Simulation summary

Within DD-PBE0 on HSE06 geometries, F_O–H_i in o-hafnium oxide (space group Pca21, orthorhombic) (charge state -1, total spin 1/2, O site with CN = 3 (avg. O–Hf 2.10 Å), point group ≈ C1) (remark: this charge is never the stable one; the electron may be partly the host's own) is found to have a net spin magnetization summed over all F sites of 0.04 electrons, a net spin magnetization summed over all H sites of 0.09 electrons, a net spin magnetization summed over all Hf sites of 0.58 electrons and a net spin magnetization summed over all O sites of 0.30 electrons. F_O–V_Hf in zircon-type hafnium silicate (spin-1/2 center with charge 0 and roughly C1 symmetry) was studied in DD-PBE0 on HSE06 geometries (remark: this charge is never the stable one), where its net spin magnetization summed over all F sites equals 0.00 electrons, its net spin magnetization summed over all Hf sites equals -0.01 electrons, its net spin magnetization summed over all O sites equals 1.01 electrons and its net spin magnetization summed over all Si sites equals -0.01 electrons. Within r²SCAN on HSE06 geometries, F_O–Ga_Hf in ordered Hf0.5Zr0.5O2 (space group Pc, monoclinic) (polar o-phase, (001) planes stacked Hf/Zr/Hf/Zr, q = +1, spin state S = 1/2, O site with a first shell of 2 Hf + 1 Zr at d_avg = 2.11 Å, local symmetry ~C1) (remark: a lower, rearranged state exists) is found to have a net spin magnetization summed over all F sites of 0.00 electrons, a net spin magnetization summed over all Ga sites of -0.01 electrons, a net spin magnetization summed over all Hf sites of -0.01 electrons, a net spin magnetization summed over all O sites of 1.03 electrons and a net spin magnetization summed over all Zr sites of -0.02 electrons.